[r2SCAN+rVV10] La3GaP4 in Pnma: magnetization M = 0.00 μB/atom
[HSE] MgS2O6F2 in P-3: theoretical lowest direct bandgap = 8.69 eV
[r²SCAN] TbCrMo5S8 in P1: ρ_calc = 5.70 g/cm³, energy relative to the most stable decomposition products = 46 meV per atom
[r²SCAN] Nb8C in P21: ρ_calc = 8.31 g/cm³, energy relative to the most stable decomposition products = 32 meV per atom, cohesive energy = 6.73 eV atom⁻¹, DOS at the Fermi level = 1.02 per eV per atom
[r2SCAN+U] PbCu2PtO4 in I4mm: heat of formation = -0.65 eV atom⁻¹
[AMSET (on r2SCAN's bands)] TeS2 in P2_12_12, light: 520, lifetime: 1, gap: HSE06, bands: semilocal, shift: 0.22 (remark: with an input set by hand): μn in the cell = 29.0 cm²/Vs, hole mobility μp in the solar cell = 57.3 cm²/Vs
[r²SCAN] SrCdHf2O6 in P4_2/nmc: volume per atom = 13.0 A^3/atom
[rev-vdW-DF2] (CH3F)2(Cl2) in P2_1/c: heat of formation = -0.50 eV atom⁻¹
[GGA-PBEsol] Ti3Fe2Rh3Sn3 in P3m1: maximum atomic magnetic moment μ_max = 1.23 Bohr magnetons, net magnetization = 0.00 T, absolute DOS spin polarization at EF = 0.00 %, FM stabilisation energy against the most favourable competing order = -18 meV per magnetic atom
[r2SCAN+U] NiSc2O5 in Pbcn: volume per atom = 10.2 A^3/atom
[r²SCAN] CuGaSi2 in C2/m: volume per atom = 17.4 A^3/atom
[r²SCAN] Co6InN3 in P4mm: volume per atom = 16.1 A^3/atom
[r²SCAN] Co3ZnGa3 in Pmc21: heat of formation = -0.15 eV atom⁻¹
[r²SCAN] MgSc3GeN5 in P2/m: heat of formation = -1.52 eV atom⁻¹
[HSE] La5Cr5O14 in C2/c: maximum atomic magnetic moment μ_max = 2.67 Bohr magnetons, net magnetization = 0.00 T, FM stabilisation energy against the most favourable competing order = -149 meV per magnetic atom
[r2SCAN+U] Cu3NiO5 in P-1: heat of formation = -0.82 eV atom⁻¹
[r2SCAN+rVV10] BaTi2Se5 in P2_1/m: theoretical energy gap = 0.00 eV
[r2SCAN+U+rVV10] TiCO3 in P1: ρ_calc = 3.21 g/cm³, energy relative to the most stable decomposition products = 40 meV per atom, DOS at the Fermi level = 0.03 per eV per atom
[r2SCAN+rVV10] Bi2SnTe5 in P4/mmm: heat of formation = -0.07 eV atom⁻¹
[r²SCAN] CaGe2Bi2 in P21/m: heat of formation = -0.25 eV atom⁻¹
[r2SCAN+rVV10] LaRuSi in P4/nmm: K0 = 77 GPa
[r²SCAN] Rh5BeAl4 (105) in P4/mmm: surface energy = 2.23 J/m^2
[r²SCAN] TlTcO3 in Pm-3m: magnetization M = 0.00 μB/atom
[r2SCAN+rVV10] Cu5Te2F in P1: heat of formation = -0.36 eV atom⁻¹